First-principles data

HSE06 predicts that interstitial Se inside the layer in free-standing monolayer WSe2 (2H) under 2% biaxial tension (remark: the same atoms are lower as another defect; such values missed their lab check) has a (+/0) charge transition level above the VBM of 0.59 eV, a (+/0) charge transition level below the CBM of 1.20 eV, a CTL (+1/0) w.r.t. vacuum of -4.97 eV, a (0/-) charge transition level above the VBM of 1.80 eV, a (0/-) charge transition level below the CBM of -0.01 eV and a CTL (0/-1) w.r.t. vacuum of -3.76 eV.

rev-vdW-DF2//r²SCAN+rVV10 predicts that the reaction Mo(CO)5* + H2 → Mo(CO)4(H2)* + CO on amorphous Ta2O5 with 4.7 OH per nm², carrying the product of Mo(CO)6 → Mo(CO)5* + CO (1.27 nm² cell) (remark: not checked against measurements; one patch of a glass that a learned potential made; the adsorbed and transition states count from slightly different forms of the surface; the ligand could probably leave far faster unaided; the reference surface relaxed to a lower form; the saddle may be that of another motion; the slab has a lower form) has a reaction barrier from the adsorbed state of 1.08 eV.